Calculated properties

At the r²SCAN+rVV10 level, the (11-20) surface of Ni3Cu3Al2 (R-3m) (6.1 Å film) (remark: doubtful: it includes the strain energy of another functional's geometry) shows an E_surf of 2.1 J/m².

According to PBEsol+D3, Mg3ZnS4(11-20) surface (R-3m) (5.5 Å slab) (remark: doubtful: it includes the strain energy of another functional's geometry) has an E_surf of 1.4 J/m².

According to LDA, a neutral Al vacancy in InAlS3 (P63/mmc) (30 atoms/cell) has an average outward movement of the atoms coordinating the defect site of -0.029 Å and a greatest distance moved by any host atom of 0.051 Å.

At the GGA-PBEsol level, the (10-10) surface of hcp Sr (P63/mmc) (7.2 Å film) shows an E_surf of 0.4 J/m².

At the LDA level, a free-standing 2D crystal of GeIn2Te4 (R3m) (1 layer thick) shows a mean density of states in a window of roughly ±0.2 eV centred on EF of 0.239 states/eV per atom.

At the rev-vdW-DF2 level, a P substitutional on Se (next to 3 Pt) in HfPtSe4 (P-3m1) (1 out of 16) shows a mean density of states in a window of roughly ±0.4 eV centred on EF of 0.231 states/eV per atom.

At the GGA-PBEsol level, TaVN2(11-20) surface (P-6m2) (7.1 Å slab) shows an E_surf of 3.3 J/m².

At the PBE+D3 level, the (111) surface of antifluorite Na2S (Fm-3m) (7.5 Å film) shows a theoretical Eg (direct) of 2.633 eV.

According to r²SCAN, the (11-20) surface of Hf4CN3 (R-3m) (8.0 Å film) has an electron work function of 3.3 eV.

At the GGA-PBE level, TaWCO(11-20) surface (P3m1) (6.1 Å slab) shows an E_vac − E_VBM of 4.1 eV.

At the GGA-PBEsol level, the (100) surface of W2MoSi6 (C2/m) (5.9 Å film) shows an E_surf of 2.7 J/m².

At the PBE+D3(BJ) level, Bi4Se2S3Te (Cm) shows a cell volume per atom of 28 Å³ per atom.